Simulation summary

Calculations on N_O point defect close to the interface of amorphous HfO2 on amorphous InGa3Zn2O8 (mixed Ga/Hf coordination (2 Ga, 1 Hf), 1.5 Å inside a-InGa3Zn2O8 from interface 1) with TASK (remark: one site in one model; shallow levels aren't counted; includes a wider rearrangement of the stack; a more oxidized form may be more stable; its depth differs with its charge) yield a preferred charge state for a Fermi level at the valence band top of amorphous InGa3Zn2O8 of 5 e and a charge state of lowest formation energy at the conduction band minimum of amorphous InGa3Zn2O8 of -1 e.